In-Ga-Zn oxide (amorphous, 3:1:1 metal atomic ratio), O atom (neighbours In at 2.04 Å (which has 4 O), In at 2.12 Å (5 O), In at 2.15 Å (5 O); 2.58 Å from the defect) at an O vacancy (charge +2; the missing O was bonded to 3 In; nearest metals In at 2.4 Å, In at 2.5 Å, In at 3.0 Å, Zn at 3.1 Å and In at 3.2 Å), spectral broadening 1 eV, measured ZnO peak used as the energy calibration standard by r2SCAN with half a core hole (remark: such values missed their lab check; a learned potential made the glass) → onset of the O K-edge absorption (where the cross-section reaches 0.25 Mb) 531.17 eV, centroid of the O K-edge absorption (over 528 to 548 eV) 538.29 eV, peak energy of the O K-edge absorption (1st of 2 peaks) 532.7 eV, peak energy of the O K-edge absorption (2nd of 2 peaks) 536.7 eV
B1 N1 in F4̄3m, B primary knock-on atom (PKA), one 74 eV recoil event along [0.34 0.92 -1] in a 184-atom cell at 0 K, 4-fold coordinated by N, launched 49° from the vector to a bonded neighbour, initial line of flight passing 0.6 Å from the B atom 2.5 Å ahead by r2SCAN molecular dynamics → distance of the struck atom from its site (at 2.17 fs) 0.78 Å, distance of the struck atom from its site (at 3.13 fs) 1.10 Å, distance of the struck atom from its site (at 4.45 fs) 1.53 Å, distance of the struck atom from its site (at 6.97 fs) 2.23 Å, distance of the struck atom from its site (at 10 fs) 2.94 Å, distance of the struck atom from its site (at 15.13 fs) 3.91 Å
solution reaction HCl + ZrF₃(OSi(OH)₃) → Si(OH)₄ + ZrF₃Cl (solvent: water), un-ionized molecules at 1 M in pure water, without explicit solvation by DLPNO-CCSD(T)/CBS//B3LYP-D4 plus ωB97M-V/SMD solvation (remark: checked against only a few measurements) → Gibbs energy of reaction at 25 °C -10.6 kJ/mol
SiO₂ on fully strained Si₀.₇₅Ge₀.₂₅(001) (a_∥ = a_Si), Si dangling bond (backed by two Si and one Ge, a centre of the Pb family) near the interface, 0.9 Å into the Si0.75Ge0.25 from interface 1, total charge 0, reaction: Si-F + H2O → Si-OH + HF by HISS + transition-state theory with a kT/h prefactor (remark: one path at one site in one model; not checked against measurements) → log10 of the zero-point-corrected reverse rate per second (at 125 °C) 0.5, log10 of the zero-point-corrected reverse rate per second (at 400 °C) 5.8
La₂Hf₂O₇ (amorphous), across 5 models of 110 atoms each by rev-vdW-DF2 on r2SCAN+rVV10 geometries (remark: a learned potential made the glass) → computed median gap at Γ with tail states 3.59 eV
a shorted capacitor of wurtzite Al0.67Sc0.33N (0001) between Ti-ended TiN(111) electrodes, 8 cation planes thick, ordered alloy with zigzag chains of the rarer cation, rock-salt TiN strained to fit the film, abrupt single-domain model, polarized from bottom to top, with one added N atom in the layer of cation plane 5 from the bottom, one per 55 Å², neutral cell, planes counted from the interface that the polarization points away from by r2SCAN+rVV10 (remark: not checked against measurements; the electrode is strained by up to 5.6%) → defect-induced band shift relative to the Fermi level in cation plane 1 0.07 eV, defect-induced band shift relative to the Fermi level in cation plane 2 0.32 eV, defect-induced band shift relative to the Fermi level in cation plane 3 0.52 eV, defect-induced band shift relative to the Fermi level in cation plane 4 0.64 eV, defect-induced band shift relative to the Fermi level in cation plane 5 0.83 eV, defect-induced band shift relative to the Fermi level in cation plane 6 0.48 eV
reaction [Au(CH₂N₅)(H₂O)](aq) ⇌ [Au(CH₂N₅)(OH)]⁻(aq) + H⁺(aq), ligand, in any protonation state: 5-aminotetrazolate by ωB97M-V/SMD//B3LYP-D4 with no outer waters and a literature proton hydration energy (remark: this method missed its lab check; the method's mean absolute error on like measurements is 4.1 log units) → pKa at 25 °C 4.0, standard Gibbs energy of reaction at 25 °C 22.9 kJ/mol
H-terminated Si₀.₅Ge₀.₅(100)-(2×1) with one H per dimer atom, etch step (*Ge)(*Si)(*SiH)GeF + HF(g) + H2O(g) → (*Si)(*SiH)GeF2 + *GeH + H2O(g) (HF breaking the Ge-Ge back bond, with H2O as the proton's relay), bond cleavage at the Ge initially bound to F (1.77 Å), Si (2.40 Å), Si (2.47 Å) and Ge (2.44 Å), the broken bond being 2.44 Å long, 1.22 nm² cell by r2SCAN+rVV10 (remark: this method missed its lab check on barriers; one random arrangement of the alloy) → activation barrier (from the adsorbed state) 1.62 eV, transition-state energy (relative to the separated reactants) 0.54 eV, reverse barrier (from the adsorbed products) 0.85 eV
rock salt Zn0.67Mg0.33O with S on 4.17% of the anion sites, fully relaxed Zn₃₂Mg₁₆O₄₆S₂ supercell, one special quasi-random structure by r2SCAN+rVV10 → effective coordination number of S 6.0, mean bond length of S 2.305 Å
In-Ga-Zn oxide (amorphous, 1:4:1 metal atomic ratio), O atom (neighbours Ga at 1.79 Å (which has 4 O), Ga at 1.88 Å (5 O), Ga at 2.21 Å (5 O); 3.57 Å from the defect) at an O vacancy (charge +2; the missing O was bonded to 1 In, 2 Ga and 1 Zn; nearest metals In at 2.4 Å, Ga at 2.5 Å, Zn at 2.7 Å, Ga at 2.8 Å and Zn at 3.2 Å) by r2SCAN with half a core hole (remark: such values missed their lab check; a learned potential made the glass; includes a lasting rearrangement of the glass) → shift of the onset of the O K-edge absorption (relative to the same atom without the defect) -0.25 eV, shift of the centroid of the O K-edge absorption (relative to the same atom without the defect) -0.07 eV
In-Ga-Zn oxide (amorphous, 4:1:1 metal atomic ratio), metal with the most spin at an O vacancy holding one H (charge 0; with one electron trapped on metals) by DFT-r2SCAN (remark: not checked against measurements; a learned potential made the glass; this method's Ga and In couplings were 30 to 70% too small in two measured radicals; the isotropic part lacks core polarization; such forms are almost never the stable ones; most sites may ionize in a larger cell; some sites aren't minima in HSE06) → isotropic ¹¹⁵In hyperfine coupling (mean over 5 sites where that is In) 2816 MHz, isotropic ¹¹⁵In hyperfine coupling (lowest of 5 sites where that is In) 1502 MHz, isotropic ¹¹⁵In hyperfine coupling (highest of 5 sites where that is In) 4590 MHz, scatter (1σ) of the isotropic ¹¹⁵In hyperfine coupling (over 5 sites where that is In) 1268 MHz
(101̄0) face of bare ruthenium, ordered monolayer of the thiol C4H10S (R-SH → RS* + ½ H2, R = butyl), packing density 4.36 molecules/nm², 1 per supercell by optB88-vdW on rev-vdW-DF2 geometries (remark: this kind of calculation missed its lab check; such changes were mostly too negative; noisy by about 0.05 eV) → change in work function on coating -1.07 eV
Ga1 N1, interstitial Ir, charge +2, spin 1/2, about Cs symmetry, nucleus: Ga with 4 N at 1.92 to 1.96 Å, 5.45 Å from the atom with the most spin by PBEsol on HSE06 geometries (remark: this charge is never the stable one; the isotropic part lacks core polarization) → isotropic ⁶⁹Ga hyperfine coupling a 7.55 MHz, axial ⁶⁹Ga hyperfine coupling b (A∥ = a + 2b) 2.89 MHz
amorphous gallium zinc oxide with an atomic Ga:Zn ratio of 1:1, O atom (neighbours Ga at 1.85 Å (which has 4 O), Ga at 1.86 Å (5 O), Zn at 2.00 Å (4 O); 1.65 Å from the defect) at an O vacancy (charge +2; the missing O was bonded to 2 Ga and 1 Zn; nearest metals Zn at 1.8 Å, Ga at 2.0 Å, Ga at 2.4 Å, Ga at 3.0 Å and Zn at 3.2 Å), spectral broadening 1 eV, measured ZnO peak used as the energy calibration standard by r2SCAN with half a core hole (remark: not checked against measurements; a learned potential made the glass) → peak cross-section of the O K-edge absorption (1st of 3 peaks) 1.23 Mb, peak cross-section of the O K-edge absorption (2nd of 3 peaks) 1.02 Mb, peak cross-section of the O K-edge absorption (3rd of 3 peaks) 0.68 Mb
oxidative addition reaction IrCl₃ + H₂O → IrH(OH)Cl₃ in the gas phase by PW6B95-D3(BJ)//ωB97X-D3(BJ) (remark: the same calculation in ωB97M-V missed its lab check on activation energies; strong spin-orbit coupling is left out) → activation enthalpy at 298 K (from separated reactants, triplet path) 57.0 kJ/mol
SiH₃N(CH₃)₂* → N(CH₃)₂* + SiH₃* on Si-terminated CoSi₂(111) with 3.6 CO nm⁻² preadsorbed, supercell area of 1.12 nm² by r2SCAN+rVV10//rev-vdW-DF2 (remark: the same calculation in rev-vdW-DF2 missed its lab check on clean surfaces' barriers; a lower path may have been missed; any barrier to entering the layer is left out) → energy of the transition state relative to the gas-phase reactant -0.40 eV
WF₆ on AlN(0001) carrying F at a 3:4 ratio to the top Al atoms, not dissociated, surface concentration 1.00E14 cm-2 by r2SCAN+rVV10 (remark: not checked against measurements; the slab has an unscreened polarization field; a bond of the surface opens) → adsorption energy (negative if bound) -2.32 eV
Ru_2 on OH-covered monoclinic HfO₂(1̄11) (terminal OH: 2.3 nm⁻², bridging OH: 2.3 nm⁻²), best structure from the search, no reaction with the substrate by r2SCAN+rVV10 (remark: this method missed its lab check; the intact adatom is only metastable; rests on an intact structure that is metastable against reacting with the surface) → binding energy per atom against isolated adatoms (positive if bound) 0.31 eV, energy to detach one atom as an isolated adatom 0.61 eV
an extra Ar atom in amorphous TiSi, in one cell, at the most stable site, with nearby atoms Ti 2.63, Ti 3.04, Ti 3.14, Ti 3.18, Ti 3.26 Å away, without zero-point energy by PBEsol on rescaled r2SCAN geometries (remark: not checked against measurements; a most stable site has a host atom moved to another place, and a lower one may have been missed; a learned potential made the glass) → solution energy at the most stable site (per atom, from Ar gas) 4.41 eV
nitrogen substituting for silicon with added hydrogen close to the interface between HfO₂ and Si(001), interface 2 (lower Si(001) face in contact with HfO₂), 8.2 Å into the Si by DFT-HSE06 (remark: one site in one model; the passivant doesn't stay bonded at the defect; not checked against measurements) → binding energy (positive if bound) relative to interstitial H 7.9 Å into the Si (Fermi level at the VBM of Si) 1.09 eV, binding energy (positive if bound) relative to interstitial H 7.9 Å into the Si (Fermi level at mid-gap of Si) 2.03 eV, binding energy (positive if bound) relative to interstitial H 7.9 Å into the Si (Fermi level at the CBM of Si) 1.77 eV
4H-SiC(112̄0)/SiO₂ interface structure, Si vacancy (charge -1; spin moment 1 μB; 2.2 Å into the 4H-SiC from the interface; nearest its centre are C at 0.5 Å, C at 1.6 Å and C at 1.7 Å) in a stack by PBEsol on HSE06 geometries (remark: atoms' shifts narrowly missed their lab check; one small model of the interface; includes a wider rearrangement of the stack; atoms move off their sites) → initial-state C 1s binding-energy shift caused by the defect (one atom 0.5 Å from the defect's centre) 2.01 eV, initial-state C 1s binding-energy shift caused by the defect (one atom 1.6 Å from the defect's centre) 0.24 eV, initial-state C 1s binding-energy shift caused by the defect (one atom 1.7 Å from the defect's centre, the lower in value of 2 sorts there) 0.44 eV, initial-state C 1s binding-energy shift caused by the defect (one atom 1.7 Å from the defect's centre, the higher in value of 2 sorts there) 0.60 eV, initial-state O 1s binding-energy shift caused by the defect (one atom 2.2 Å from the defect's centre) -0.61 eV, initial-state Si 2p binding-energy shift caused by the defect (one atom 2.9 Å from the defect's centre, the lower in value of 2 sorts there) -0.61 eV
reaction Al(N(CH3)2)I* → AlI* + N(CH3)2* on Al/Cu-terminated θ-CuAl2(101) by harmonic transition-state theory on optB88-vdW//rev-vdW-DF2 (remark: the same calculation in rev-vdW-DF2 missed its lab check on barriers) → log10 of the forward rate constant in s⁻¹ (200 °C) 6.2, log10 of the forward rate constant in s⁻¹ (300 °C) 7.4, log10 of the forward rate constant in s⁻¹ (400 °C) 8.3, log10 of the backward rate constant in s⁻¹ (300 °C, per site at unit coverages) 9.1
cubic Sc₂O₃, pair made of a substitutional F impurity at the O site and a substitutional Mg impurity at the Sc site, charge q = 0, host site Sc (CN 6, d(Sc–O) = 2.12 Å) by DFT-r2SCAN (remark: such values missed their lab check) → initial-state O 1s binding-energy shift from the perfect crystal (one atom 3.5 Å from the defect's centre, the higher in value of 2 sorts there) 0.10 eV, initial-state O 1s binding-energy shift from the perfect crystal (one atom 4.9 Å from the defect's centre) 0.16 eV
La interstitial in a-CaMgSi₂O₆, E_F = (E_VBM + E_CBM)/2 by HSE06 on r2SCAN geometries (remark: not checked against measurements; a learned potential made the glass) → most stable charge state 3 e